{"formula": "tetragonal Si2Zr3", "sg": "P4/mbm, No. 127", "case": "spin-orbit: if heavy", "xc": "r²SCAN", "resistivity at 300 K of a square wire 8 nm wide in r2SCAN, with any correction for spin-orbit coupling [μΩ cm]": 45.2}
{"formula": "rhombohedral B4MgN2OSc4", "sg": "R3m, No. 160", "xc": "r²SCAN", "resistivity at 300 K of a square wire 8 nm wide in r2SCAN, with any correction for spin-orbit coupling [μΩ cm]": 54.1, "Drude lifetime of the electrons at 300 K in r2SCAN, with any correction for spin-orbit coupling [fs]": 13.7, "phonon-limited resistivity at 77 K by Ziman's formula in r2SCAN, with any correction for spin-orbit coupling [μΩ cm]": 2.17, "plasma energy in r2SCAN, with any correction for spin-orbit coupling [eV]": 2.49, "rise of the phonon-limited resistivity with temperature at 300 K in r2SCAN, with any correction for spin-orbit coupling [% per K]": 0.508, "ratio of the highest to the lowest resistivity by direction": 112.99}